First-principles data

tetragonal HfSiO4 (I4_1/amd), Y-Si pair (Y(Hf)–Si(Hf)), charge -2, spin 1/2, about C1 symmetry, nucleus: Hf with 8 O at 2.03 to 2.31 Å, 3.45 Å from the atom with the most spin by DD-PBE0 on HSE06 geometries (remark: the isotropic part lacks core polarization) => isotropic ¹⁷⁷Hf hyperfine coupling a -1.69 MHz, axial ¹⁷⁷Hf hyperfine coupling b (A∥ = a + 2b) -0.04 MHz
amorphous 2:1:2 indium-gallium-zinc oxide, Zn atom (bonded to 4 O; 2.61 Å from the defect) at an O vacancy (charge +2; the missing O was bonded to 2 In and 1 Zn; nearest metals In at 2.3 Å, Zn at 2.6 Å, Zn at 2.8 Å, In at 2.9 Å and Zn at 3.2 Å) by DFT-r2SCAN (remark: not checked against measurements; a learned potential made the glass; without the cell's charged background, about 0.2 eV higher per unit of positive charge; with the core hole its sign may differ) => initial-state Zn 1s binding-energy shift (relative to its element's mean in the defect-free film) 0.28 eV, initial-state Zn 1s binding-energy shift (relative to the same atom without the defect) 0.01 eV
diamond (C), vacancy-vacancy pair (v(C)–v(C)), net spin moment: 0 μB for charge +2, 1 μB for charge +1 by DD-r2SCAN + one-dimensional multiphonon theory with HSE06 coupling (remark: such values missed their lab check badly, and real capture can be far faster) => direct multiphonon capture cross-section at 300 K (hole capture at charge +1) 3.6e-20 cm²
a single Mo adatom on two layers of pseudomorphic Cu on Ir(111) by RPBE (remark: not checked against measurements; the adatom is metastable, as it's lower once it enters or rearranges the surface; functionals disagree on its spin; the added element's arrangement is assumed) => hopping diffusion barrier in the easiest direction 0.005 eV